Calculated properties

Li2KBN2 (space group I4/mmm) was studied in RPA@r2SCAN, where its formation energy equals -0.82 eV/atom.
WTiGe2 (tungsten titanium germanide) (space group P-6m2) was studied in DFT-HSE06 (remark: doubtful: it includes the strain energy of another functional's geometry), where its formation energy equals -0.10 eV/atom.
TiGe (space group P63/mmc) was studied in DFT (LDA), where its formation energy equals -0.58 eV/atom.
K2AgSbO4 (space group I-4) was studied in DFT-PBEsol, where its formation energy equals -1.23 eV/atom.
Within DFT-PBEsol, Cu3Zr2TiN6 (space group C2/m) is found to have a formation energy of -0.57 eV/atom.
V2Al (space group Cmcm) was studied in PET-MAD-S 1.6 (machine-learned potential), where its formation energy equals -0.19 eV/atom.
Within DFT-HSE06, TiCuCoAl intermetallic (space group F-43m) (remark: doubtful: a missing or small moment may come from starting with too little spin, or none) is found to have a formation energy of -0.26 eV/atom.
Ba2InBiO6 (barium indium bismuth oxide) (space group R-3) was studied in DFT-PBEsol, where its formation energy equals -1.99 eV/atom.
Within WC, Ti3TaCN3 (space group P4/mmm) (remark: doubtful: it includes the strain energy of another functional's geometry) is found to have a formation energy of -1.74 eV/atom.
Ga2STe2 (space group Cc) was studied in DFT-PBEsol, where its formation energy equals -0.39 eV/atom.
CoNiHg2 intermetallic (space group P4/mmm) was studied in PET-OMat-S (machine-learned potential) (remark: not the ground state), where its formation energy equals 0.38 eV/atom.
Within DFT (LDA), Pd5SbGe (space group P4/mmm) (remark: doubtful: it includes the strain energy of another functional's geometry) is found to have a formation energy of -0.41 eV/atom.
VRh7 intermetallic (space group Fm-3m) was studied in vdW-DF-cx, where its formation energy equals -0.19 eV/atom.
Within PET-OMAD-S+D3(BJ) (machine-learned potential), Ga2Se3 (gallium sesquiselenide) (space group C2/m) is found to have a formation energy of -0.46 eV/atom. Experiment gives Ga2Se3 (phase not stated) a formation enthalpy of -0.841 eV/atom (298 K, emf cell).
TiMo4AlC2 (space group P-6m2) was studied in optB86b-vdW (remark: doubtful: it includes the strain energy of another functional's geometry), where its formation energy equals -0.16 eV/atom.
Within vdW-DF3-opt1, Ru4Zn2GaGe (ruthenium zinc gallium germanide) (space group P4/mmm) (remark: doubtful: it includes the strain energy of another functional's geometry) is found to have a formation energy of -0.10 eV/atom.
Within DFT-PBEsol, EuLaPd2Sb2 (europium lanthanum palladium antimonide) (space group P-3m1) is found to have a formation energy of -1.06 eV/atom.
IrNiCu intermetallic (space group I4mm) was studied in DFT (LDA), where its formation energy equals 0.11 eV/atom.
Mo3CP2 (space group R32) was studied in PET-OMAD-S (machine-learned potential), where its formation energy equals -0.41 eV/atom.
Zr4PdAu intermetallic (space group P4/mmm) was studied in DFT (LDA), where its formation energy equals -0.48 eV/atom.
Within DFT-HSE06, Cd3PCl3 (space group Pm) is found to have a formation energy of -0.86 eV/atom.
Ag2FeSnS4 (space group Fmm2) was studied in DFT-HSE06, where its formation energy equals -0.47 eV/atom. In the lab, Ag2FeSnS4 (phase not stated) shows a formation enthalpy of -322.1 kJ/mol, or -0.4173 eV/atom (298 K, EMF).
Sc3SeP2 (space group Immm) was studied in WC, where its formation energy equals -1.72 eV/atom.
Within DFT-PBEsol, MgHgZn2Te4 (space group P3m1) is found to have a formation energy of -0.42 eV/atom.